* potassium aluminum tetrafluoride in P4/mbm: r2SCAN meta-GGA electron eff. mass (ab plane) 0.55 m_e, electron effective mass along the c axis 0.55 m_e
* Ba3Zn4Sn2 in C2/m: r2SCAN meta-GGA zz component of the Sn electric-field-gradient tensor in its principal axis system -5.31 ×10²¹ V/m², Sn quadrupolar asymmetry parameter η_Q 0.64
* lithium nitridoferrate(II) in P-1: r2SCAN meta-GGA theoretical bandgap energy 0.74 eV
* Dy2Cu(SO4)2(TeO3)2 in P-1: r2SCAN+U mean-field transition temperature T_MF without 4f moments 6.8 K, Weiss temperature neglecting the 4f magnetic moments -6.8 K, magnon band width 3.5 meV, maximum spin wave speed c_max 2.7 km/s, slowest spin-wave velocity v_sw 0.10 km/s
* Ti5S8 in Pm: r2SCAN+rVV10 elastic modulus c44 12.9 GPa, elastic modulus c55 13.0 GPa, elastic modulus c66 60.9 GPa, elastic modulus c15 1.6 GPa, elastic modulus c25 -0.8 GPa, elastic modulus c35 -0.3 GPa
* MgPtSi2 in P2_1/m: r2SCAN meta-GGA elastic modulus c44 65.4 GPa, elastic modulus c55 30.8 GPa, elastic modulus c66 21.4 GPa, elastic modulus c15 -0.5 GPa, elastic modulus c25 9.9 GPa, elastic modulus c35 15.2 GPa
* Y2ScZn3 in P4/mmm: r2SCAN meta-GGA shear elastic modulus 40.7 GPa, modulus of elasticity 103 GPa, Poisson ratio 0.26, density 5.47 g cm⁻³, incompressibility K 70.6 GPa, universal anisotropy index A^U 0.75
* TlIn5S6 in P2_1/m: r2SCAN+rVV10 theoretical minimum direct band gap 1.32 eV, theoretical band gap including spin-orbit coupling 1.23 eV
* Ti5As3 in Pnma: r2SCAN meta-GGA elastic modulus c11 201 GPa, elastic modulus c12 128 GPa, elastic modulus c13 94.5 GPa, elastic modulus c22 228 GPa, elastic modulus c23 100 GPa, elastic modulus c33 227 GPa
* BaPbTc2O8 in C2/m: r2SCAN meta-GGA total DOS at the Fermi energy calculated with SOC 0.36 per eV per atom
* Ag9Al2Sn in P4/mmm: r2SCAN meta-GGA plasma energy 7.21 eV, root-mean-square Fermi velocity 10.9 ×10⁵ m/s, interconnect figure of merit ρλ 10.8 ×10⁻¹⁶ Ω m², minimum plasma energy ħω_p 6.79 eV, ω_p,max 7.42 eV, product of resistivity and electron mean free path along the most favourable axis 10.2 ×10⁻¹⁶ Ω m²
* Rb2PdF5 in P4/mmm: r2SCAN meta-GGA elastic modulus c11 37.5 GPa, elastic modulus c12 6.5 GPa, elastic modulus c13 11.7 GPa, elastic modulus c33 114 GPa, elastic modulus c44 9.3 GPa, elastic modulus c66 6.0 GPa
* Au3Ga in Cmcm: r2SCAN meta-GGA n(Au 5d) per atom summed over filled states 9.7, mean energy of the filled gold 5d states measured from the Fermi level -4.74 eV, n(Ga 4s) per atom summed over filled states 1.4, mean energy of the filled gallium 4s states measured from the Fermi level -6.98 eV, n(Ga 4p) per atom summed over filled states 2.4, mean energy of the filled gallium 4p states measured from the Fermi level -4.35 eV
* Fr2NaBiBr6 in Fm-3m: r2SCAN+rVV10 theoretical minimum direct band gap 3.67 eV, theoretical band gap including spin-orbit coupling 2.70 eV, theoretical minimum direct band gap with spin-orbit coupling 2.94 eV
* Sr2Sb2S5 in Ima2: r2SCAN+rVV10 valence-band separation E_v1 − E_v2 0.90 eV
* AcNpPO2 in Cmcm: r2SCAN meta-GGA volume per atom 19.3 Å³ per atom